PBEsol ΔSCF on r2SCAN geometries run on monoclinic HfO2 (space group P21/c), aluminum incorporated on the hafnium sublattice complexed with strontium incorporated on the hafnium sublattice (AlHf–SrHf), charge -3, atom: Sr with 7 O at 2.29 to 2.56 Å, part of the defect (remark: such values missed their lab check, which had only other elements) finished: core-level Sr 3d binding-energy shift (relative to Sr on Hf's site at charge -2) = 0.14 eV